DFT results

Experiment gives CoO (MgO type, Fm-3m) a Curie-Weiss temperature of -330 K. zinc-blende CoO (transition: Néel) was studied in r2SCAN linear response, where its Curie-Weiss temperature by linear response equals -568 K, its magnon bandwidth by linear response equals 65 meV and its magnon speed by linear response equals 19.0 km/s.
VCo2Zn (space group Fm-3m) (transition: Néel) was studied in PBE linear response, where its Curie-Weiss temperature by linear response equals 189 K.
Within r2SCAN linear response, FeSbO4 (space group P-421m) (transition: Néel) is found to have a Curie-Weiss temperature by linear response of -577 K.
Within PBE linear response, Fe3Lu2Si (space group No. 194) (transition: Néel) is found to have a Curie-Weiss temperature by linear response of 678 K, a magnon bandwidth by linear response of 453 meV and a magnon speed by linear response of 34.4 km/s.
PdNi5Mn2 (space group No. 139) (transition: Curie) was studied in PBE linear response, where its Curie-Weiss temperature by linear response equals 880 K.
Within r2SCAN linear response, Fe2CaO2Se2 (space group No. 14) (transition: Néel) is found to have a Curie-Weiss temperature by linear response of -1567 K, a magnon bandwidth by linear response of 186 meV and a magnon speed by linear response of 61.4 km/s.
Within r2SCAN linear response, RuLiO2F2 (space group No. 109) (transition: Néel) is found to have a Curie-Weiss temperature by linear response of -931 K, a magnon bandwidth by linear response of 315 meV and a magnon speed by linear response of 103.1 km/s.
Within r2SCAN linear response, MnTlP (space group P4/nmm) is found to have a Curie-Weiss temperature by linear response of -1965 K.
TlFeO2 (space group R-3c) (transition: Néel) was studied in r2SCAN linear response, where its Curie-Weiss temperature by linear response equals -1408 K, its magnon bandwidth by linear response equals 171 meV and its magnon speed by linear response equals 58.5 km/s.
Fe2RbCsTe4 (space group No. 8) (transition: Néel) was studied in PBE+U linear response, where its Curie-Weiss temperature by linear response equals -1232 K.
CoNa2S2 (space group No. 72) (transition: Néel) was studied in r2SCAN linear response, where its Curie-Weiss temperature by linear response equals -505 K, its magnon bandwidth by linear response equals 91 meV and its magnon speed by linear response equals 39.7 km/s.
inverse spinel Mn2FeO4 (space group Imma) (transition: Curie) was studied in r2SCAN linear response, where its Curie-Weiss temperature by linear response equals -821 K.
Within r2SCAN linear response, MnCoS2 (space group No. 33) (transition: Curie) is found to have a Curie-Weiss temperature by linear response of -938 K, a magnon bandwidth by linear response of 134 meV and a spin-wave stiffness by linear response of 612 meV Å².
Within r2SCAN linear response, FeNi2LiO4 (space group No. 139) (transition: Néel) is found to have a Curie-Weiss temperature by linear response of -469 K, a magnon bandwidth by linear response of 206 meV and a magnon speed by linear response of 41.2 km/s.
Mn4P2Se (space group I-4m2) was studied in r2SCAN linear response, where its Curie-Weiss temperature by linear response equals -2307 K.
Within r2SCAN linear response, OsNaO3 (space group No. 62) (transition: Néel) is found to have a Curie-Weiss temperature by linear response of -626 K, a magnon bandwidth by linear response of 228 meV and a magnon speed by linear response of 79.2 km/s.
Experiment gives K2MnCl6 (Fm-3m) a Curie-Weiss temperature of -35 K (K2PtCl6 type, powder, magnetic susceptibility). Within r2SCAN linear response, K2MnCl6 (space group Fm-3m) is found to have a Curie-Weiss temperature by linear response of -23 K.
In the lab, VO2 (rutile, P42/mnm) shows a Curie-Weiss temperature of -720 K (magnetic susceptibility). Within r2SCAN linear response, VO2 (space group No. 29) (transition: Curie) is found to have a Curie-Weiss temperature by linear response of 559 K and a magnon bandwidth by linear response of 554 meV.
FeNiPt2 (space group P4/mmm) (transition: Curie) was studied in PBE linear response, where its Curie-Weiss temperature by linear response equals 50 K.
MnLiSb (space group No. 129) (transition: Néel) was studied in r2SCAN linear response, where its Curie-Weiss temperature by linear response equals -2517 K.
NiMnLiSi (space group No. 216) (transition: Curie) was studied in PBE linear response, where its Curie-Weiss temperature by linear response equals 1255 K and its magnon bandwidth by linear response equals 198 meV.
CoMg3O4 (space group No. 221) (transition: Néel) was studied in r2SCAN linear response, where its Curie-Weiss temperature by linear response equals -544 K, its magnon bandwidth by linear response equals 104 meV and its magnon speed by linear response equals 41.4 km/s.
Fe2MnLiO4 (space group No. 2) (transition: Curie) was studied in PBE+U linear response, where its Curie-Weiss temperature by linear response equals -282 K, its magnon bandwidth by linear response equals 39 meV and its spin-wave stiffness by linear response equals 166 meV Å².
Within r2SCAN linear response, FeCsO3 (space group No. 2) (transition: Curie) is found to have a Curie-Weiss temperature by linear response of -357 K.